With r2SCAN+rVV10, we obtain for a single Mo adatom on W(110) with Ge in a quarter of its top layer (remark: the adatom is metastable, as it's lower once it enters or rearranges the surface; the added element's arrangement is assumed) a distance to the nearest W atom (at its lowest site) of 2.42 Å, a height above the clean surface's outermost atom (at its lowest site) of 1.54 Å, a Bader charge (at its lowest site) of -0.02 e and a magnitude of its Hirshfeld spin moment (at its lowest site) of 0.00 μB.